Simulation summary

At the WC level, monoclinic In₂GaAlO₆ in Cm, no. 8 (remark: doubtful: it includes the strain energy of another functional's geometry) shows a formation energy referenced to the Cm phases of Ga₃AlO₆ and In₃AlO₆ of -8.479 meV/atom.